1. ordered InP0.5As0.5 in P-4m2: PBEsol energy relative to the R3m order -1.273 meV/atom